Mg₂CdZnTe₄ (space group Pmm2, #25) was studied in PBEsol, where its total (electronic + ionic) dielectric constant equals 10. KRbLaYTeS3 (space group Pm) was studied in PBEsol, where its atomic volume equals 30 A^3/atom.